{"formula": "LiSr2Fe2N3", "sg": "C2/c", "case": "point defect V_Sr^{0}, pure-element reservoirs, 32-atom supercell", "xc": "MS-PBEl", "remark": "doubtful: it includes the strain energy of another functional's geometry", "E_form [eV]": 2.55}
{"formula": "Sr4YSe5", "sg": "I4/m", "case": "point defect V_Sr^{0}, pure-element reservoirs, 30-atom supercell", "xc": "r²SCAN", "E_form [eV]": 1.79}
{"formula": "Y3CoAl3Si2", "sg": "P31m", "case": "point defect Co_Si^{0}, pure-element reservoirs, 27-atom supercell", "xc": "PBEsol", "E_form [eV]": 1.49}
{"formula": "SrTa2O6", "sg": "P4/mmm", "case": "point defect V_Ta^{0}, pure-element reservoirs, 36-atom supercell", "xc": "r²SCAN", "E_form [eV]": 16.01}
{"formula": "TaNbMo2C2", "sg": "P3m1", "case": "point defect B_i^{0}, pure-element reservoirs, 24-atom supercell", "xc": "PBEsol", "E_form [eV]": 0.23}
{"formula": "MgZnBi", "case": "neutral Zn vacancy in a sheet, 24-atom cell, from the pure elements", "xc": "PBEsol", "E_form [eV]": -0.22}
{"formula": "ordered Hg0.5Zn0.5Te", "sg": "C222", "case": "point defect V_Te^{0} (site 2 of 2), pure-element reservoirs, 24-atom supercell", "xc": "PET-OMAD-S (machine-learned potential)", "E_form [eV]": 1.83}
{"formula": "MgZr3Pt2PdIn2", "sg": "Cm", "case": "point defect Zr_i^{0}, pure-element reservoirs, 27-atom supercell", "xc": "PBEsol", "E_form [eV]": 3.29}
{"formula": "InAl5Sb6", "sg": "Pm", "case": "point defect V_Al^{0} (site 5 of 5), pure-element reservoirs, 24-atom supercell", "xc": "MACE-MPA-0 (machine-learned potential)", "E_form [eV]": 1.52}
{"formula": "Pd2Au5Ag", "sg": "Pbam", "case": "neutral Au vacancy (site 2 of 3), 32-atom cell, from the pure elements", "xc": "r²SCAN", "E_form [eV]": 1.10}
{"formula": "TaVSi2As2", "sg": "P4mm", "case": "point defect Ta_As^{0} (next to 4 As, 4 Ta and 1 V), pure-element reservoirs, 24-atom supercell", "xc": "MS-PBEl", "remark": "doubtful: it includes the strain energy of another functional's geometry", "E_form [eV]": 3.08}
{"formula": "KGeCl3", "sg": "P-1", "case": "point defect V_Cl^{0} (2-fold site), pure-element reservoirs, 30-atom supercell", "xc": "LDA", "remark": "doubtful: it includes the strain energy of another functional's geometry", "E_form [eV]": 3.33}
{"formula": "Cu2ZnI4", "sg": "I-42m", "case": "neutral I vacancy, 35-atom cell, from the pure elements", "xc": "r²SCAN", "E_form [eV]": 3.27}
{"formula": "B2 CoFe", "sg": "Pm-3m", "case": "point defect Fe_Co^{0}, 32-atom supercell, Fe-rich conditions", "xc": "LDA", "remark": "doubtful: it includes the strain energy of another functional's geometry", "E_form [eV]": -0.02}
{"formula": "Cd3HgZnS5", "sg": "P1", "case": "point defect V_Cd^{0} (site 3 of 3), pure-element reservoirs, 30-atom supercell", "xc": "HSE06", "remark": "doubtful: it includes the strain energy of another functional's geometry", "E_form [eV]": 5.17}
{"formula": "Ba3Nb4O12", "sg": "Im-3m", "case": "point defect Ba_Nb^{0}, pure-element reservoirs, 38-atom supercell", "xc": "HSE06", "remark": "doubtful: it includes the strain energy of another functional's geometry", "E_form [eV]": -0.21}
{"formula": "PdGeSe4", "case": "neutral Pd vacancy in a sheet, 36-atom cell, from the pure elements", "xc": "PBEsol", "E_form [eV]": 4.18}
{"formula": "MgCd6Se6Te", "sg": "R3m", "case": "point defect V_Cd^{0} (site 6 of 6), pure-element reservoirs, 42-atom supercell", "xc": "PBEsol", "E_form [eV]": 3.37}
{"formula": "MgCd4S3Se2", "sg": "P1", "case": "point defect Mg_Cd^{0} (next to 3 S and 1 Se), pure-element reservoirs, 30-atom supercell", "xc": "HSE06", "remark": "doubtful: it includes the strain energy of another functional's geometry", "E_form [eV]": -1.54}
{"formula": "Sr2CaAl9", "sg": "R-3m", "case": "neutral Al vacancy (site 1 of 3), 48-atom cell, from the pure elements", "xc": "PET-OMAD-S (machine-learned potential)", "E_form [eV]": 1.17}
{"formula": "TeSO4", "sg": "Cc", "case": "point defect V_O^{0} (site 1 of 4), pure-element reservoirs, 24-atom supercell", "xc": "r²SCAN", "E_form [eV]": 2.83}
{"formula": "Ta4AuC2P", "sg": "P-6m2", "case": "neutral C-on-Au antisite, 32-atom cell, from the pure elements", "xc": "r²SCAN", "E_form [eV]": 3.07}
{"formula": "Hf3Rh2Al3", "sg": "P-62m", "case": "point defect Hf_Rh^{0}, pure-element reservoirs, 24-atom supercell", "xc": "HSE06", "remark": "doubtful: it includes the strain energy of another functional's geometry", "E_form [eV]": 4.67}
{"formula": "Ag2SnSbTe4", "sg": "P2/m", "case": "point defect Sn_Sb^{0}, pure-element reservoirs, 32-atom supercell", "xc": "r²SCAN", "E_form [eV]": -0.38}
{"formula": "Na6OTe2", "sg": "P-3m1", "case": "neutral Te vacancy, 27-atom cell, from the pure elements", "xc": "PET-OMat-S (machine-learned potential)", "E_form [eV]": 3.56}
{"formula": "TiTaNb", "sg": "P3m1", "case": "point defect V_Ta^{0}, pure-element reservoirs, 27-atom supercell", "xc": "PBEsol", "E_form [eV]": 2.49}
{"formula": "In3GaAl2P6", "sg": "Pm", "case": "point defect Ga_Al^{0} (site 1 of 2), pure-element reservoirs, 24-atom supercell", "xc": "PET-OMAD-S (machine-learned potential)", "E_form [eV]": 0.36}
{"formula": "LiLa2FeO6", "sg": "R-3", "case": "point defect V_La^{0}, pure-element reservoirs, 40-atom supercell", "xc": "HSE06", "remark": "not the ground state; doubtful: it includes the strain energy of another functional's geometry", "E_form [eV]": 13.95}
{"formula": "MgTi2Pd4Zn", "sg": "R-3m", "case": "point defect Pd_Mg^{0}, pure-element reservoirs, 32-atom supercell", "xc": "N12", "remark": "doubtful: it includes the strain energy of another functional's geometry", "E_form [eV]": 0.25}
{"formula": "K2Pb2Ge2O7", "sg": "P-3", "case": "point defect V_O^{0} (4-fold site), pure-element reservoirs, 26-atom supercell", "xc": "SevenNet-l3i5 (machine-learned potential)", "E_form [eV]": 3.27}
{"formula": "Ba2IrPt3Ge4", "sg": "P-4m2", "case": "neutral Pt vacancy (4-fold site), 30-atom cell, from the pure elements", "xc": "HSE06", "remark": "doubtful: it includes the strain energy of another functional's geometry", "E_form [eV]": 1.46}
{"formula": "HCuOF", "sg": "P21/c", "case": "point defect V_F^{0}, pure-element reservoirs, 32-atom supercell", "xc": "PBEsol", "E_form [eV]": 3.13}